First-principles data

PBE0-D3(BJ) on r²SCAN+rVV10 geometries run on amorphous-phase Si3N4, reaction Si-N + NH3 → Si-NH2 + H-N of one molecule with one Si-N bond, at one 1.74 Å bond picked as typical, with the attacked Si bonded to 4 N, and the leaving N to 3 Si at angles of 109° and 130° to the bond (remark: barely checked against measurements; a learned potential made the glass; probably about 0.2 eV too low, to judge by coupled cluster on molecules; the attacked bond doesn't fully break; a higher saddle may lie on the way) finished: E(TS) − E(free molecule) − E(empty glass) = 2.43 eV
r²SCAN+rVV10 run on OH-terminated amorphous Al2O3 (7.2 OH nm⁻²), reaction O-H* + Mo(MeCp)(CO)2(NO) → O-Mo(CO)2(NO)* + MeCpH (Mo(MeCp)(CO)2(NO) = dicarbonyl(methylcyclopentadienyl)(nitrosyl)molybdenum) at a full inhibitor layer of acetylacetone (enol) (bound by Hacac + OH* → C5H7O2* + H2O; 3.6 per nm²), 1.11 nm² cell (remark: not checked against measurements; a surface atom is drawn up, over an unknown barrier; an unconfirmed saddle; one patch of a glass that a learned potential made; the slab has a lower form) finished: E_TS relative to the separated reactants = 2.22 eV, activation energy from the adsorbed state = 2.86 eV, ΔE‡ shift of the TS level by the inhibitor (inhibited − uninhibited, best site on each) = 2.04 eV
rev-vdW-DF2//r²SCAN+rVV10 run on OH-terminated amorphous HfO2 (6.7 OH nm⁻²), reaction O-[C3H9Si]* + MoO2Cl2 → O-MoOCl2(O[C3H9Si])* at a full inhibitor layer of (dimethylamino)trimethylsilane (bound by SiMe3(NMe2) + H* → SiC3H9* + C2H7N; 2.5 per nm²), less one molecule per cell,, 1.19 nm² cell (remark: not checked against measurements; one patch of a glass that a learned potential made) finished: E_TS relative to the separated reactants = 0.73 eV, activation energy from the adsorbed state = 1.95 eV, final-state energy with products adsorbed, relative to reactants at infinite separation = -1.22 eV
rev-vdW-DF2//r²SCAN+rVV10 run on bare Ru(0001) surface, reaction [C4H10O3P]H* + MoCl5 → [C4H10O3P]MoCl4* + HCl at a full inhibitor layer of butylphosphonic acid (bound by BuPO3H2 → PC4H10O3* + ½ H2; 5.7 per nm²), 1.57 nm² cell (remark: not checked against measurements; from a constrained structure, not a true saddle; the reference layer relaxed to a lower form) finished: E_TS relative to the separated reactants = 2.83 eV
r²SCAN+rVV10 run on OH-terminated amorphous SiO2 (4.1 OH nm⁻²), reaction O-H* + Hf(MeCp)2Me(OMe) → O-Hf(MeCp)2(OMe)* + CH4 (Hf(MeCp)2Me(OMe) = methoxo(methyl)bis(methylcyclopentadienyl)hafnium) at a full inhibitor layer of bis(dimethylamino)dimethylsilane (bound by SiMe2(NMe2)2 + H* → SiC4H12N* + C2H7N; 2.1 per nm²), less one molecule per cell,, 1.45 nm² cell (remark: not checked against measurements; one patch of a glass that a learned potential made; the reference layer relaxed to a lower form; the slab has a lower form) finished: E_TS relative to the separated reactants = 0.17 eV, activation energy from the adsorbed state = 1.11 eV, ΔE‡ shift of the TS level by the inhibitor (inhibited − uninhibited, best site on each) = 0.91 eV, final-state energy with products adsorbed, relative to reactants at infinite separation = -2.22 eV, overall reaction energy, separated reactants to separated products = -2.10 eV
rev-vdW-DF2//r²SCAN+rVV10 run on bare TiN(100), reaction [C4H10O3P]* + Ru(chd)(CO)3 → [C4H10O3P]Ru(chd)(CO)2* + CO (Ru(chd)(CO)3 = tricarbonyl(1,3-cyclohexadiene)ruthenium) at a full inhibitor layer of butylphosphonic acid (bound by BuPO3H2 → PC4H10O3* + ½ H2; 5.6 per nm²), 1.78 nm² cell (remark: not checked against measurements; from a constrained structure, not a true saddle) finished: E_TS relative to the separated reactants = 8.10 eV
rev-vdW-DF2//r²SCAN+rVV10 run on Cl-passivated Ge(111), reaction SiH2(g) + Cl* → SiH2Cl* (insertion in a surface bond) at a surface Ge atom, 1.25 nm² cell (remark: not checked against measurements; a barrierless path may exist; a structure isn't fully relaxed; other bonds change too; the products lie above the transition state; the saddle covers only part of the step) finished: E_TS relative to separated reactants = -2.04 eV
rev-vdW-DF2//r²SCAN+rVV10 run on bare Cu(111) surface, reaction [C8H17S]* + Ru(EtCp)2 → EtCp* + [C8H17S]Ru(EtCp) (Ru(EtCp)2 = bis(ethylcyclopentadienyl)ruthenium) at a full inhibitor layer of 1-octanethiol (bound by OctSH → C8H17S* + ½ H2; 6.1 per nm²), less one molecule per cell,, 1.48 nm² cell (remark: not checked against measurements; a higher saddle may lie on the way; an inhibitor lifts off the surface, over an unknown barrier; from a constrained structure, not a true saddle; includes a rearrangement of the surface; the top may be a constrained point on the way into the layer) finished: E_TS relative to the separated reactants = 2.31 eV
r²SCAN+rVV10 run on bare Mo(110) surface, reaction Mo(CO)6 → Mo(CO)6* (between the inhibitors) at a full inhibitor layer of 2,2,6,6-tetramethyl-3,5-heptanedione (enol) (bound by Hthd → C11H19O2* + ½ H2; 1.3 per nm²), 1.54 nm² cell (remark: not checked against measurements; the top may be a constrained point on the way into the layer) finished: E_TS relative to the separated reactants = -0.41 eV, activation energy from the adsorbed state = 0.12 eV
optB88-vdW//r²SCAN+rVV10 run on bare W(110), reaction [C2H5S]* + HfCl4 → Cl* + [C2H5S]HfCl3* at a full inhibitor layer of ethanethiol (bound by EtSH → C2H5S* + ½ H2; 6.1 per nm²), less one molecule per cell,, 1.48 nm² cell (remark: not checked against measurements; the top may be a constrained point on the way into the layer) finished: E_TS relative to the separated reactants = 0.01 eV
HSE06-D3(BJ)//r²SCAN+rVV10 run on Si(100)-(2×1), with one H on each dimer atom, reaction Si-H* + Hf(MeCp)2Me2 → Si-Hf(MeCp)2Me* + CH4 (Hf(MeCp)2Me2 = dimethylbis(methylcyclopentadienyl)hafnium), 1.18 nm² cell (remark: r2SCAN+rVV10 missed its lab check on barriers) finished: E_TS relative to the separated reactants = 0.21 eV